Compound	System	Theory	Remark	Result
amorphous 3:1:1 indium-gallium-zinc oxide	O atom (bonded to 3 In and 1 Zn at 1.93 to 2.26 Å), defect-free, melt-quenched sample 5	HSE06 on r²SCAN geometries	such values missed their lab check; a learned potential made the glass; the sign means little, as η is near 1	¹⁷O QCC (C_Q) -2.62 MHz
amorphous GaZnO_x (Ga/Zn = 2/1)	O atom (bonded to 2 Ga and 1 Zn; 2.92 Å from the defect) at an O vacancy (charge 0; the missing O was bonded to 3 Ga; nearest metals Ga at 1.4 Å, Ga at 1.5 Å, Ga at 2.8 Å, Ga at 3.4 Å and Ga at 3.6 Å)	LAK on r²SCAN geometries	such values missed their lab check; a learned potential made the glass; includes a lasting rearrangement of the glass	¹⁷O QCC (C_Q) 5.37 MHz
amorphous GaZnO_x (Ga/Zn = 1/1)	O atom (bonded to 3 Ga; 2.60 Å from the defect) at interstitial H (charge -1; as H on metal; nearest metals Zn at 1.6 Å, Zn at 1.7 Å, Ga at 3.2 Å, Ga at 3.2 Å and Ga at 3.5 Å)	LAK on r²SCAN geometries	such values missed their lab check; a learned potential made the glass; usually not the lowest form at this charge; includes a lasting rearrangement of the glass	¹⁷O QCC (C_Q) 5.95 MHz
amorphous InGaO_x (In/Ga = 1/2)	O atom (bonded to 1 In and 2 Ga; 3.34 Å from the defect) (the higher in coupling of 2 such) at an O vacancy (charge 0; the missing O was bonded to 3 In and 1 Ga; nearest metals In at 1.7 Å, Ga at 2.1 Å, In at 2.3 Å, In at 2.4 Å and Ga at 3.0 Å)	LAK on r²SCAN geometries	such values missed their lab check; a learned potential made the glass	¹⁷O QCC (C_Q) -2.46 MHz
amorphous In-Ga-Zn oxide (In:Ga:Zn = 2:3:1)	O atom (bonded to 1 In, 3 Ga and 1 Zn at 1.95 to 2.34 Å), defect-free, quenched sample 3	r2SCAN	such values missed their lab check; a learned potential made the glass	¹⁷O QCC (C_Q) 2.29 MHz; electric field gradient asymmetry parameter 0.88
amorphous InGaO_x (In/Ga = 2/1)	O atom (bonded to 3 In and 1 Ga at 2.08 to 2.22 Å), defect-free, melt-quenched sample 6	r2SCAN	such values missed their lab check; a learned potential made the glass	¹⁷O QCC (C_Q) 1.23 MHz; electric field gradient asymmetry parameter 0.58
amorphous GaZnO_x (Ga/Zn = 5/1)	O atom (neighbours Ga at 1.78 Å (which has 4 O), Zn at 1.95 Å (5 O), Zn at 1.97 Å (4 O); 3.54 Å from the defect) at an O vacancy (charge 0; the missing O was bonded to 3 Ga and 1 Zn; nearest metals Ga at 1.6 Å, Ga at 1.8 Å, Ga at 2.1 Å, Zn at 2.7 Å and Ga at 3.5 Å)	HSE06 on r²SCAN geometries	such values missed their lab check; a learned potential made the glass	¹⁷O QCC (C_Q) -5.06 MHz; electric field gradient asymmetry parameter 0.87
amorphous 3:2:1 indium-gallium-zinc oxide	O atom (bonded to 1 In, 1 Ga and 1 Zn; 3.94 Å from the defect) at an O vacancy holding one H (charge -1; as H on metal; the missing O was bonded to 1 In, 1 Ga and 1 Zn; nearest metals Zn at 1.9 Å, Ga at 1.9 Å, In at 2.2 Å, Ga at 3.2 Å and In at 3.7 Å)	r2SCAN	such values missed their lab check; a learned potential made the glass; metals trap two of the electrons, and in HSE06 such forms are almost never as stable as charge +1	¹⁷O QCC (C_Q) 4.76 MHz; electric field gradient asymmetry parameter 0.65